Formula; Symmetry; System; Method; Remark; Result; experiment
strontium barium hafnium oxide (SrBaHf₂O₆); P4/mmm; -; DFT (PBE); -; "lowest ω_opt(Γ) (< 0 if imaginary) 40.86 cm⁻¹; relative permittivity εr (electronic contribution, averaged over directions) 4.503; mean long-wavelength refractive index 2.122; optical anisotropy Δn (ne − no) -0.001"; -
Sc₆Se₂Te₇; C2/m; -; DFT-LDA; doubtful; electron effective mass 0.54 m₀; -
In₆Te₃Se₂S; -; 2D sheet; PBE+D3(BJ); doubtful; VBM depth below vacuum 5.2 eV; -
BeTe; F-43m; -; DFT (PBE); -; volume per atom 23 Å^3/atom; -
ZrSSe; -; 2D sheet, on the lattice of SnSSe; DFT (r2SCAN); -; VBM depth below vacuum 6.2 eV; -
Co2Cu; P-3m1; -; EAM (force field); -; B0 151 GPa; -
L12 NiPt3; Pm-3m; -; DFT (r2SCAN); doubtful; total magnetic moment per atom 0.4 μB/atom; -
FeNi5O6; C2/m; +1% biaxial strain in the (001) plane; DFT (PBE); "not the ground state; doubtful"; total magnetic moment per atom 1.2 μB/atom; -
lithium niobium bismuth oxide (Li₂NbBiO₆); R3; -; HSE06@PBE; -; calculated energy band gap 2.8 eV; -
lutetium gallium aluminum sulfide (LuGa₂AlS₆); R3; -; DFT-LDA; -; "density 4.764 g cm⁻³; average distance from each atom to its closest neighbor 2.387 Å; cell length a 6.207 Å; c lattice constant 16.73 Å; average distance from the Lu site to its 6 nearest neighbors 2.614 Å"; -
Hf3Ti5N8; P2/m; +2% biaxial strain in the (001) plane; DFT (r2SCAN); -; volume per atom 11 Å^3/atom; -
Zn4GeSiO8; I-4; +2.4% shear strain between [001] and [100]; DFT (PBEsol); doubtful; hole effective mass mh* harmonically averaged over directions 2.634 m₀; -
Cd2HgTe3; I-4m2; -; PET-OMat-S (machine-learned potential); -; B0 33 GPa; -
CoNiCu2; Pmm2; +1.5% uniaxial strain along [001]; DFT (r2SCAN); -; "electronic density of states near the Fermi level (within about 0.2 eV) 0.681 states/eV per atom; avg. Fermi velocity vF 3.659 10⁵ m/s; degree of spin polarisation around EF -49.24 %; largest atomic spin magnetic moment 1.971 μ_B"; -
mercury zinc sulfide (HgZnS₂); Cm; +1.5% biaxial strain in the (010) plane; DFT (r2SCAN); -; "cell length a 15.00 Å; b-axis length 3.908 Å; c lattice constant 9.766 Å; density 5.961 g cm⁻³; average distance from each atom to its closest neighbor 2.425 Å; shortest S nearest-neighbour distance 2.358 Å"; -
trigonal tellurium; -; +2.4% uniaxial strain along [1-100], other dimensions held; DFT (PBE); -; calculated energy band gap 0.2 eV; unstrained Te (P3121): band gap 0.33 eV (0 K)
Si₃Ge₇; Cm; -; PET-MAD-S 1.6 (machine-learned potential); -; "Hill shear modulus 43.38 GPa; E_Hill 108.1 GPa; Hill-averaged Poisson ratio 0.246; estimated Vickers hardness (empirical correlation) 6.551 GPa; longitudinal sound speed in the polycrystalline material 5.365 km/s; isotropic aggregate VS 3.113 km/s"; -
gallium aluminum nitride (Ga₅AlN₆); R3; -; DFT (r2SCAN); -; volume per atom 11 Å^3/atom; -
BiSbSe2Te; -; sheet; r²SCAN+D4; -; calculated smallest direct gap 1.317 eV; -
HgZrNSb; P3m1; -; PBEsol+SOC; -; calculated energy band gap 0.0 eV; -
As₂S₃ (diarsenic trisulfide); C2/m; -; PBE+D3(BJ); -; "density 4.008 g cm⁻³; average distance from each atom to its closest neighbor 2.390 Å; cell length a 12.82 Å; b-axis length 3.576 Å; c lattice constant 8.944 Å; conventional unit cell angle β 95.98 °"; As2S3 (orpiment, monoclinic, P21/c): density 3.46 g/cm³
strontium hafnium zirconium oxide (Sr₂HfZrO₆); I4/m; -; DFT (PBE); -; volume per atom 14 Å^3/atom; -
ZrTiH2; Pmmm; -1% biaxial strain in the (010) plane; LAK; -; calculated energy band gap 0.0 eV; -
Au-Ag-Cu-In compound AuAg₂CuIn₁₂; Pmm2; -; DFT (r2SCAN); -; formation energy per atom 0.0 eV/atom; -
indium aluminum oxide (InAlO₃); R3c; +1.5% biaxial strain in the (0001) plane; SevenNet-l3i5 (machine-learned potential); -; volume per atom 11 Å^3/atom; -
magnesium zinc indium oxide (MgZnIn₄O₈); F-43m; -; DFT (PBEsol); -; electron effective mass 0.21 m₀; -
Bi₃Sb₃Se₄S₂; P3m1; at 1.5 GPa; r²SCAN+D3(BJ); -; volume change -3.824 %; -
Ti-Nb-Ru compound TiNbRu₂; P4/mmm; -1.5% uniaxial strain along [110]; DFT (PBEsol); -; volume per atom 15 Å^3/atom; -
PbGeSSe; Pmc21; -0.5% biaxial strain in the (010) plane; LAK; doubtful: it relaxed to a cell whose proportions differ from the given one's by over 8%; electron effective mass 0.39 m₀; -
WRe; Cmmm; +2% biaxial strain in the (100) plane, other dimensions held; DFT (PBEsol); "doubtful: differences from other cells or methods may come from unequal k-meshes, smearings or other settings; without LO-TO splitting"; highest optical phonon frequency at Γ 181 cm⁻¹; -
tin germanide (SnGe₃); P3m1; -; DFT-LDA; -; formation energy per atom 0.1 eV/atom; -
ilmenite TiFeO₃; R-3; -1% uniaxial strain along [0001]; SevenNet-0 (machine-learned potential); -; "E_strained − E_unstrained 0.400 meV/atom; axial stress under uniaxial loading (tensile positive) -1.187 GPa"; -